According to r2SCAN, Zn₃BeS₄ (zinc beryllium sulfide) [P4̄3m] has a volume per atom of 18.2 A^3/atom.
According to r²SCAN+rVV10, Hg₃MoO₄ (mercury molybdenum oxide) [P2/c] has a magnetic moment of 0.00 μ_B/atom.
According to r2SCAN, a (112̄0)-oriented Al₇Si₂P₇ surface [R3m] has a surface energy σ of 1.00 J m⁻².
At the r2SCAN level, the (211) surface of Ti₂MoSi (titanium molybdenum silicide) [Ama2] shows a surface energy σ of 2.17 J m⁻².